We ran HSE06 hybrid DFT on ordered In$_{0.8}$Ga$_{0.2}$P$_{0.8}$As$_{0.2}$ (space group I$\bar{4}$m2) (at 2 GPa) and found that its lowest optical phonon at the zone centre (negative if imaginary) is 49.50 cm⁻¹.

We ran r2SCAN+D3(BJ) on YSbOS$_2$ (space group P4/nmm) and found that its lowest optical phonon at the zone centre (negative if imaginary) is -160.6 cm⁻¹.

When SrZn$_2$InSi (space group I4mm) is calculated with HSE06 hybrid DFT, the theoretical band gap is 0.00 eV.

When TaPtGa (space group F-43m) is calculated with HSE06 hybrid DFT, the theoretical smallest direct gap is 1.642 eV.